DFT results

O_i in a-In-Ga-O (In:Ga = 3:1), charge -1, with O bonded to In at 2.13 Å, In at 2.14 Å, In at 2.18 Å, In at 2.34 Å / r2SCAN (remark: a learned potential made the glass) / Bader charge of that O -1.21 e
interstitial O in amorphous In-Ga-Zn oxide (In:Ga:Zn = 3:2:1), charge -1, with O bonded to Ga at 1.89 Å, Zn at 1.96 Å, In at 2.17 Å / r2SCAN (remark: a learned potential made the glass) / Bader charge of that O -1.14 e